DFT results

compound & space group & case & functional & remark & result & experiment \\
\hline
trigonal MoCl3 & P-31c, #163 & - & r2SCAN+U+rVV10 & - & density 3.46 g/cm3; decomposition energy ΔEd (compound minus competing phases) -314 meV atom⁻¹ & MoCl3 (monoclinic): density = 3.74 g/cm³ (298 K) \\
tetragonal Ag2GaBS4 & I-4, #82 & - & DFT-r2SCAN & - & ΔEf -0.48 eV/atom & - \\
triclinic La17TmBi6O36 & P1, #1 & - & r2SCANh & 4f levels left out & calculated band-gap energy 3.71 eV & - \\
Te6O11Cl2 & Cmcm & - & r2SCAN+rVV10 & - & density 5.52 g/cm3; decomposition energy ΔEd (compound minus competing phases) -27 meV atom⁻¹; cohesive energy (E_coh) 3.68 eV/atom & density = 5.52 g/cm³ (X-ray density) \\
CuPt-ordered GaAlAs2 & R3m & (11-20) surface & DFT-r2SCAN & on (11−20), next to Al and As & energy barrier for H2 dissociation from the molecularly adsorbed state (r²SCAN) 0.81 eV; ΔE‡_diss from H2(g) (r²SCAN) 0.75 eV; EFS(H2 dissociation, adjacent fragments, r²SCAN) -0.24 eV; r2SCAN saddle-point energy for H2 dissociation 0.75 eV & - \\
tetragonal Nb4GaB & P4/mcc, #124 & - & RPBE & - & oxygen adsorption energy calculated with the RPBE functional -2.179 eV & - \\
hexagonal LaVGe3 & P63/mmc, #194 & (10-10) slab & DFT-PBEsol & - & surface energy σ 1.20 J m⁻² & - \\
cubic SrCu & Pm-3m, #221 & (110) slab & r2SCAN+rVV10 & - & vacuum work function 2.70 eV & - \\
HfTi4Te10 & C2/m & - & r2SCAN+rVV10 & - & cell volume per atom 28.0 Å^3/atom & - \\
Na2Pb3S4 & C2/m & - & r2SCAN+rVV10 & - & magnetic moment per atom 0.00 μB per atom & - \\
triclinic FeIrSb4C6O6F26 & P1, #1 & - & r2SCAN+rVV10 & - & density 3.51 g/cm3; decomposition energy ΔEd (compound minus competing phases) 173 meV atom⁻¹; cohesive energy (E_coh) 4.40 eV/atom & - \\
Pd4Au3Sn & I4/mmm & - & DFT-r2SCAN & - & ΔEf -0.28 eV/atom & - \\
monoclinic NiO(OH) & Cm, #8 & - & r2SCANh & - & calculated band-gap energy 1.06 eV & NiO(OH) (phase not stated): optical gap = 1.75 eV (approximate, n-type, charged electrode material, optical absorption) \\
hexagonal Zr7Rh3 & P63mc, #186 & - & DFT-r2SCAN & - & minimum site-exchange energy of two unlike atoms 1.40 eV & - \\
cubic FeGa4 & Im-3m, #229 & - & DFT-r2SCAN & - & largest site-resolved magnetic moment 1.91 μB; magnetisation μ0M 0.25 T; Fermi-level spin polarization magnitude 66 %; magnetic energy difference ΔE = E_other − EFM (lowest-energy other order) 216 meV per magnetic atom & - \\
monoclinic MgHf5N6 & C2/m, #12 & (021) slab, sites: 1 & RPA, on RPBE's structures & - & H adsorption energy (RPA) -1.43 eV & - \\
rhombohedral YAg3Te3 & R-3, #148 & - & r2SCAN+rVV10, without spin-orbit coupling, at 300 K & - & electron effective mass for density of states calculations 0.40 m0; m*_DOS,h 0.89 m0 & - \\
orthorhombic Ca23MgGe4O32 & Cmmm, #65 & - & DFT-HSE06 & - & calculated band-gap energy 4.40 eV & - \\
monoclinic KSi2P3 & C2/c, #15 & vanadium-on-silicon substitution & the study of a defect (r2SCAN, against HSE06's band edges) & - & defect formation energy E_f (EF at midgap, most favorable chemical potentials) 1.56 eV & - \\
orthorhombic La6BiS4 & Cmcm, #63 & (010) slab & r2SCAN+rVV10 & - & vacuum work function 3.05 eV & - \\
tetragonal ordered Mg0.5Zn0.5SnAs2 & I-4, #82 & indium-on-tin substitution & the study of a defect (r2SCAN+rVV10, against HSE06's band edges) & - & defect formation energy E_f (EF at midgap, most favorable chemical potentials) 0.44 eV; formation energy of the defect on its preferred site (Fermi level at midgap, most favourable chemical potentials) 0.44 eV & - \\
trigonal Nb10Ge7 & P-31m, #162 & anion: Ge & DFT-r2SCAN & - & energy change on hydrolysis to give GeH4 -0.70 eV per H₂O & - \\
CdI2-type HfS2 & - & (0001) slab & band alignment in G0W0 (on r2SCAN's bands) & - & G0W0 ionization potential of the most stable surface 7.20 eV; depth of the G0W0 quasiparticle conduction band edge below the vacuum level 5.07 eV & - \\
Bi8CuGa16S31 & P1 & - & DFT-r2SCAN & - & density 4.58 g/cm3; decomposition energy ΔEd (compound minus competing phases) 56 meV atom⁻¹; cohesive energy (E_coh) 3.49 eV/atom & - \\
rhombohedral Pb4Hf3TeO13 & R3m, #160 & - & DFT-r2SCAN & - & r2SCAN-calculated ε_inf 5.17 & - \\
KAuI4 & P21/c & - & DFT-HSE06 & - & calculated band-gap energy 0.88 eV & - \\
NaSrHg & P4/nmm & - & r2SCAN+rVV10 & - & density 5.01 g/cm3; decomposition energy ΔEd (compound minus competing phases) 112 meV atom⁻¹; cohesive energy (E_coh) 1.55 eV/atom; electronic density of states at the Fermi level N(EF) 0.49 per eV per atom & - \\
scheelite LiYF4 & - & - & r2SCAN+rVV10 & - & magnetic moment per atom 0.00 μB per atom & - \\
ScBC & P63/mmc & - & r2SCAN+rVV10 & - & modulus of rigidity (G) 229 GPa; Young's modulus (Y) 518 GPa & - \\
triclinic Na2Cr2O7 & P-1, #2 & - & DFT-r2SCAN & - & ΔEf -1.95 eV/atom & formation enthalpy = -1978.6 kJ/mol (298 K) \\
NaMn2N3 & Cmc21 & (001) surface & DFT-r2SCAN & on the NaMn2N side of (001), next to Mn & EFS(H2 dissociation, adjacent fragments, r²SCAN) 0.37 eV & - \\
cubic Tb4AgGa12 & Im-3m, #229 & - & DFT-r2SCAN & 4f moments left out & magnetic moment per atom 0.00 μB per atom & - \\